Calculated properties

Crystal  Space group  measured  Method  Result
ZrNb2O5  P-1  -  r2SCAN  density 5.88 g/cm³; energy above competing phases 125 meV/atom; cohesive energy 6.99 eV/atom
YAu3S3  Fddd  -  r2SCAN+rVV10  density 8.24 g/cm³; energy above competing phases 105 meV/atom; cohesive energy 4.37 eV/atom
Cu3SnS4  Pmm2  Cu3SnS4 (tetragonal, I-42m): density = 4.645 g/cm³ (calculated from X-ray cell)  r2SCAN+rVV10  density 4.77 g/cm³; cohesive energy 3.91 eV/atom; states at Fermi level 0.377 per eV per atom
KNaHgSn  P21/m  -  r2SCAN+rVV10  density 4.93 g/cm³; energy above competing phases 39 meV/atom; cohesive energy 1.84 eV/atom; states at Fermi level 0.09 per eV per atom